Computed values

## ordered InTe0.5Se0.25S0.25 (Cm), 2D sheet, number of layers: 1
HSE06 hybrid DFT results
theoretical Eg^dir: 1.729 eV